Computed values

DFT-PBE run on Fe5Pt3Ni2 (space group P4/mmm), +1.5% uniaxial strain along [100] finished: DOS near E_F (about ±0.2 eV) = 0.712 states/eV per atom, spin polarization P close to the Fermi level = -53.53 %, maximum local spin moment = 2.924 Bohr magnetons
DFT (r2SCAN) run on Mn2Ni4InGa (space group R-3m), -1.2% uniaxial strain along [1-100] finished: DOS near E_F (about ±0.2 eV) = 0.626 states/eV per atom, spin polarization P close to the Fermi level = -43.25 %, maximum local spin moment = 3.750 Bohr magnetons
rev-vdW-DF2 run on CsCl-type SiRu (space group Pm-3m), on the lattice of AlRu (remark: doubtful) finished: DOS near E_F (about ±0.2 eV) = 0.131 states/eV per atom
r2SCAN+D4 run on hcp gold (space group P6₃/mmc), biaxially strained by +1% in the (112̄0) plane finished: DOS near E_F (about ±0.2 eV) = 0.283 states/eV per atom
SCAN run on ordered In₀.₅Ga₁.₅NSb (space group Cm) finished: DOS near E_F (about ±0.2 eV) = 0.254 states/eV per atom
DFT-PBEsol run on Co₄Ni₃Cu (space group Pmmm) finished: DOS near E_F (about ±0.2 eV) = 1.136 states/eV per atom, spin polarization P close to the Fermi level = -72.44 %, maximum local spin moment = 1.692 Bohr magnetons
DFT-PBEsol run on NiAu₂CdZn₄ (space group R3̄m) finished: DOS near E_F (about ±0.2 eV) = 0.312 states/eV per atom
DFT-PBE run on PtRh₂Al₃ (space group Cmmm) finished: DOS near E_F (about ±0.2 eV) = 0.264 states/eV per atom, unscreened plasma energy averaged over polarisation directions = 5.860 eV, direction-averaged ρλ = 12.97 10⁻¹⁶ Ω m²